gaseous MoFCl2, name: dichlorofluoromolybdenum
functional: binary-encounter-Bethe (BEB) theory on Hartree-Fock orbitals with an ωB97M-V threshold
remark: not checked against measurements
total electron-impact ionization cross section at 10 eV: 0.0277 Å²

alpha-quartz SiO₂ (P3₂21), defect pair of a F substitutional on O and a Hf substitutional on Si, total magnetic moment 1 μB for q = 0 and 0 μB for q = -1, metastable configuration at q = -1
functional: r²SCAN + one-dimensional multiphonon theory with HSE06 coupling
remark: it has rearranged away from the named sites; one charge is never the lowest (negative U); one vibration describes it poorly; such values missed their lab check badly, and real capture can be far faster
direct multiphonon capture cross-section at 300 K (electron capture at charge 0): 4.7e-15 cm²

the reaction H2O* → OH* + H* on Mo(110) precovered with 2.3 (EtCp) per nm², 1.75 nm² cell
functional: rev-vdW-DF2
remark: this method missed its lab check on clean surfaces' barriers; the clean surface's cell may differ in width
energy of the transition state less that on the clean surface, both relative to the gas: 0.22 eV

a-InGaO (In:Ga = 2:1), O atom (bonded to 2 In and 2 Ga; 3.32 Å from the defect) at interstitial H (charge -1; as H on metal; nearest metals In at 1.9 Å, In at 2.3 Å, Ga at 3.0 Å, Ga at 3.1 Å and In at 3.2 Å)
functional: LAK on r²SCAN geometries
remark: such values missed their lab check; a learned potential made the glass; usually not the lowest form at this charge
quadrupole coupling C_Q of ¹⁷O: -2.12 MHz

gaseous SiF3(OAc), name: (acetato)trifluorosilane
functional: binary-encounter-Bethe (BEB) theory on Hartree-Fock orbitals with an ωB97M-V threshold
remark: this method missed its lab check
peak total electron-impact ionization cross section: 10.9 Å²

baddeleyite-type HfO₂, defect pair of a Ca substitutional on Hf and a Zr substitutional on Hf, charge state -1, total spin 1/2, approximate point group C1
functional: PBEsol on HSE06 geometries
remark: this charge is never the stable one
net spin on all the Ca atoms: 0.01 electrons
net spin on all the Hf atoms: -0.01 electrons
net spin on all the O atoms: 1.00 electrons
net spin on all the Zr atoms: 0.00 electrons

reaction HCOOH* → HCO* + OH* on Ru(0001) precovered with 3.1 Me-amd per nm², 1.59 nm² cell, Me-amd: N,N'-dimethylacetamidinate
functional: r²SCAN+rVV10//rev-vdW-DF2
remark: the same calculation in rev-vdW-DF2 missed its lab check on clean surfaces' barriers; an adsorbed state may be short-lived
reverse activation barrier from the separately adsorbed products: 1.19 eV

β-Si₃N₄(0001) surface terminated with 6.0 NH₂ and 6.0 NH per nm², band of the antisymmetric Si-N stretch of NH bonded to two Si (one mode per cell) at the reacting site after the step N-H* + SiCl4 → N-SiCl3* + HCl, slab model with a cell area of 1.5 nm²
functional: rev-vdW-DF2
remark: such values missed their lab check in r2SCAN+rVV10; the product may have lower forms
harmonic wavenumber: 1015 cm-1

the aqueous conversion of [Mo(C2H4NO2)(OH)3(H2O)] (distorted octahedral, triplet, ligand bound by 1 amine N and 1 carboxyl O) to [MoO(C2H4NO2)(OH)(H2O)] (trigonal bipyramidal, singlet, ligand bound by 1 amine N and 1 carboxyl O), balanced by liquid water; ligand, in any protonation state: glycinate
functional: LC-ωPBE-D3(BJ)/SMD//B3LYP-D4 with no outer waters
remark: not checked against measurements
standard Gibbs energy change at 25 °C: 22.1 kJ/mol

MoP (P-6m2), Cᵢ diffusion, along [001], the slowest diffusion direction
functional: r²SCAN + harmonic transition-state theory
remark: not checked against measurements; most of the impurity would be trapped at vacancies, so a measured diffusivity would be lower
log10 of the diffusivity in m²/s (100 °C): -30.2
log10 of the diffusivity in m²/s (400 °C): -19.3
log10 of the diffusivity in m²/s (800 °C): -14.3
activation energy of diffusion (Arrhenius slope at 400 °C): 1.80 eV
log10 of the diffusion prefactor D0 in m²/s (400 °C): -5.9

SiO2 on Si3N4, O vacancy (charge 0; 0.3 Å into the amorphous Si3N4 from the interface; nearest its centre are Si at 1.2 Å, Si at 1.5 Å and O at 2.0 Å) in a stack
functional: PBEsol on HSE06 geometries
remark: atoms' shifts narrowly missed their lab check; one small model of the interface
initial-state Si 2p binding-energy shift caused by the defect (one atom 3.5 Å from the defect's centre, the highest in value of 3 sorts there): 0.07 eV
initial-state N 1s binding-energy shift caused by the defect (one atom 3.5 Å from the defect's centre): -0.03 eV
initial-state Si 2p binding-energy shift caused by the defect (one atom 3.6 Å from the defect's centre): 0.14 eV
initial-state Si 2p binding-energy shift caused by the defect (one atom 3.7 Å from the defect's centre): -0.07 eV
initial-state O 1s binding-energy shift caused by the defect (one atom 3.7 Å from the defect's centre): -0.02 eV

Si₃H₈* → SiH₃SiH₂SiH₂* + H* over Si-terminated tetragonal WSi₂(112) in the presence of 9.6 CO per nm², periodic surface cell of 1.24 square nanometres
functional: harmonic transition-state theory on r²SCAN+rVV10//rev-vdW-DF2
remark: the same calculation in rev-vdW-DF2 missed its lab check on clean surfaces' barriers; the surface itself rearranges; the layer rearranges into a lower form than its reference; the layer has a lower arrangement that the search missed; counts from the reactant's rearranged layer; the top may be too high, as its layer is in a higher form than the reactant's; the search may have missed a lower arrangement of the layer; may include a further rebuilding of the surface; the layer is metastable; only an estimate, as no saddle converged
log10 of the forward rate constant in s⁻¹ (200 °C): -4.7
log10 of the forward rate constant in s⁻¹ (300 °C): -1.7
log10 of the forward rate constant in s⁻¹ (400 °C): 0.4

Si–C bond cleavage by aqueous HF₂⁻ in the low-k organosilicate cluster model Si(OH)₃-CH₃, A-type (associative) path, +1 explicit H2O, 1 M etchant
functional: ωB97M-V/C-PCM//B3LYP-D4
remark: this method missed its lab check; B3LYP-D4 and ωB97M-V disagree, so the saddle may be misplaced; with so few waters the barrier may be far off
Gibbs energy barrier at 25 °C (largest rise from the reactants or any minimum reached first): 155.1 kJ/mol
log10 of the Eyring rate per bond in s⁻¹ (25 °C, 1 mol/L of etchant): -14.4

diffusion of the pair of substitutional W and a vacancy on Cu sites in bulk θ-CuAl2
functional: RPBE
remark: not checked against measurements; the defect's lowest form includes an antisite, and might come apart; a path might leave an antisite behind
migration barrier: 0.83 eV

the reaction Rh(acac)(cod)* → Rh(cod)* + acac* on Rh(111) precovered with 15.9 Zn per nm², 1.57 nm² cell, acac: acetylacetonate, cod: 1,5-cyclooctadiene
functional: r²SCAN+rVV10//rev-vdW-DF2
remark: the same calculation in rev-vdW-DF2 missed its lab check on clean surfaces' barriers; the slab's lower magnetic state isn't used; it binds differently on the clean surface; the clean surface's value is doubtful
energy of the transition state less that on the clean surface, both relative to the gas: 1.96 eV

reaction Co(acac)3(g) + 4 SiH3Cl(g) → CoSi2(s) + 3 CH3CCH(g) + 2 SiCl2(g) + 6 CO(g) + 21/2 H2(g), acac: acetylacetonate
functional: RPBE//rev-vdW-DF2
remark: this method missed its lab check, putting depositions too far uphill
electronic reaction energy: 13.38 eV
reaction free energy with each gas at 1 bar (200 °C): 0.11 eV
reaction free energy with each gas at 1 bar (300 °C): -2.25 eV
reaction free energy with each gas at 1 bar (400 °C): -4.61 eV

rhombohedral LaAlO₃ (R-3c), defect pair of a Ca substitutional on La and an interstitial H atom, ground-state configuration in each charge state
functional: DD-r²SCAN
remark: rough, as the host's stress is far from linear; not checked against measurements
lowest principal value of the elastic dipole (positive if it expands the crystal) (charge 0): -2.7 eV
middle principal value of the elastic dipole (positive if it expands the crystal) (charge 0): 2.7 eV
highest principal value of the elastic dipole (positive if it expands the crystal) (charge 0): 3.5 eV

amorphous 10:1:1 indium-gallium-zinc oxide, O atom (bonded to 3 In and 1 Zn; 3.50 Å from the defect) at interstitial H (charge -1; as a hydroxyl; nearest metals In at 2.6 Å, In at 2.6 Å, In at 2.8 Å, In at 2.9 Å and Zn at 2.9 Å)
functional: HSE06 on r²SCAN geometries
remark: such values missed their lab check; a learned potential made the glass; metals trap two of the electrons, and in HSE06 such forms are almost never as stable as charge +1; includes a lasting rearrangement of the glass
quadrupole coupling C_Q of ¹⁷O: 4.28 MHz

aqueous cleavage of the Si-O bond of SiF-O at a corner of the cube Si8O12, whose other corners bear H (a cluster model of SiO2) by F⁻, extra explicit waters: 3, etchant: 1 M, mechanism: associative
functional: r²SCAN-D4/SMD//B3LYP-D4
remark: this method missed its lab check
Gibbs energy of the reactant complex relative to the separated reactants (25 °C): 33.4 kJ/mol
Gibbs energy of the first transition state relative to the separated reactants (Si-F forms, 25 °C): 37.5 kJ/mol
Gibbs energy of the intermediate relative to the separated reactants (adduct, 25 °C): 16.0 kJ/mol
Gibbs energy of the second transition state relative to the separated reactants (Si-O breaks, 25 °C): 58.3 kJ/mol
Gibbs energy of the product complex relative to the separated reactants (25 °C): 1.4 kJ/mol

polar orthorhombic (Pca21) HfO2 with Sc on 12.5% of the cation sites and compensating vacancies on 3.12% of the O sites, (001) film at 0% biaxial strain, one quasi-random Hf28Sc4O62 cell, uniform polarization reversal through the tetragonal structure
functional: DFT-LDA
remark: the same calculation in r2SCAN+rVV10 missed its lab check; the tetragonal structure is distorted; real films switch at far lower fields
intrinsic coercive field from the path's steepest slope (forward): 13.2 MV/cm
intrinsic coercive field from the path's steepest slope (backward): 10.7 MV/cm

unsupported (100) nanosheet comprising 6 cationic layers of orthorhombic Pca21-ZrO₂, polar c axis, coverage of 2 HF per 26 Å² on each face
functional: LDA on r²SCAN+rVV10 geometries
remark: not checked against measurements; the bare film is only metastable
energy change from the bare film (per HF taken up, negative if favorable): -2.228 eV

Cu (Fm-3m), Ag-B pair (Ag on Cu's site and interstitial B), 108-site supercell, 2.14 Å apart, sharing 4 host neighbours, B beside 5 Cu
functional: PBEsol on rescaled r²SCAN geometries
remark: not checked against measurements; the lone B has another site of nearly the same energy
binding energy (positive if they attract): -0.301 eV

beta-Ga₂O₃ (C2/m), defect pair of an Al substitutional on Ga and a Ca substitutional on Ga, charge +1, spin 1, on the Ga site with 6 O at a mean 2.00 Å and the Ga site with 6 O at a mean 2.00 Å, about C1 symmetry, nucleus: Ga with 4 O at 1.80 to 1.92 Å, 3.86 Å from the atom with the most spin
functional: DD-PBE0 on HSE06 geometries
quadrupole coupling eQVzz/h of ⁶⁹Ga: 38.3 MHz
net spin on the atom (in its Voronoi cell): -0.005 electrons

Al_Si substitution at the coincidence-site-lattice interface between tetragonal MoSi₂(110) and bcc Ta(110), one solute atom per 1.06 nm², with Ta strained 1.4% and -3.1% to fit a 3:7 surface-cell match at 24.7° rotation
functional: DFT (PBEsol)
remark: the same calculation in r2SCAN missed its lab check; an idealized interface, with no sites tried inside the Ta; the conductor would break within itself first
Rice-Wang change in the work of separation per solute atom (negative if embrittling) (solute on the MoSi2 fracture surface): -0.42 eV

MgSiO₃ (amorphous), reaction Mg-O + H2 → Mg-H + H-O of one molecule with one Mg-O bond, attack at the Mg of one MgO5 unit, on a typical 2.03 Å bond whose leaving O is linked to 1 Si and 2 Mg at 121° and 124° to it
functional: transition-state theory on r²SCAN+rVV10
remark: not checked against measurements; a learned potential made the glass; other bonds change too; no tunnelling or back reaction
log10 of the prefactor in s⁻¹ (including the zero-point term, 25 °C): 12.4
log10 of the prefactor in s⁻¹ (including the zero-point term, 400 °C): 12.5
log10 of the prefactor in s⁻¹ (including the zero-point term, 900 °C): 12.4

C-doped BaTiO₃ perovskite (1 C replacing Ti per 8 f.u.), fully relaxed, R3m, pseudocubic setting, a ≤ b ≤ c
functional: DFT-LDA
remark: the same calculation in r2SCAN+rVV10 missed its lab check; functionals give different forms of the perovskite cell; the cell is polar, so this may be a frozen ferroelectric's response
soft-mode frequency along a: 155 cm-1
soft-mode frequency along b: 155 cm-1
soft-mode frequency along c: 155 cm-1
soft-mode share of the ionic permittivity along a: 0.11
soft-mode share of the ionic permittivity along b: 0.11
soft-mode share of the ionic permittivity along c: 0.11

amorphous 1:3:6 indium-gallium-zinc oxide, O vacancy holding one H (charge 0; as H on metal; the missing O was bonded to 2 Ga and 2 Zn; nearest metals Zn at 2.0 Å, Zn at 2.1 Å, Ga at 2.1 Å, Ga at 2.3 Å and Zn at 3.1 Å)
functional: hybrid DFT (HSE06)
remark: not checked against measurements; a learned potential made the glass
energy relative to the mean of the two neighbouring charge states (positive if this form is never stable): 1.32 eV

Ni(CH₂CHCH₂)(CH₂CCH₂) on the Ni-terminated (100) surface of δ-Ni₂Si (axes b < a < c) bearing 8.6 SiCl species per nm², periodic surface cell of 1.05 square nanometres
functional: rev-vdW-DF2
remark: this method missed its lab check on clean surfaces; the surface itself rearranges; the layer rearranges into a lower form than its reference; an adsorbed state may be short-lived; it binds differently on the clean surface
change in adsorption energy from the clean surface (positive if weaker): 3.39 eV

IrSi (Pnma), vacancy-assisted Zr migration, substitutional on the Ir site, paired with an Ir vacancy, b < a < c setting
functional: optB86b-vdW on r²SCAN geometries
remark: not checked against measurements; activation energies built on it missed their lab check
migration barrier (along [010]): 2.46 eV
upper bound on the migration barrier (in all three dimensions): 3.05 eV
top of the highest hop in which the guest moves (above the lowest guest-vacancy pair): 2.46 eV

Zr_Ti defect 4.5 Å below the Ti(0001) surface
functional: rev-vdW-DF2
remark: magnetic, but relaxed without spin
height of Zr above the clean surface's top atoms: -4.48 Å
displacement of Zr from the lattice site: 0.05 Å
distance from Zr to the nearest Ti: 2.93 Å
Bader charge of Zr: -0.34 e
largest displacement of a host atom: 0.12 Å

HfN (Fm-3m), dissolved Mg, rich limits from the elemental reference phases or the onset of spontaneous vacancy formation, neglecting secondary compound phases
functional: DFT (r2SCAN)
remark: this method missed its lab check
equilibrium activation energy of diffusion by Hf vacancies, from its most stable site (Hf-rich): 5.30 eV
equilibrium activation energy of diffusion by Hf vacancies, from its most stable site (N-rich): 4.42 eV

V_O + F near the Al₂O₃/In₀.₅Ga₀.₅As(110) interface, distance to interface 1: 0.3 Å, in the a-Al₂O₃ that adjoins the (110)-oriented top surface of In₀.₅Ga₀.₅As there
functional: TASK
remark: one site in one model; one charge is only metastable; the same calculation in HSE06 missed its lab check
transition level above valence band of In0.5Ga0.5As (+1/0): 1.01 eV
transition level above valence band of In0.5Ga0.5As (+1/-1): 1.10 eV
transition level above valence band of In0.5Ga0.5As (0/-1): 1.19 eV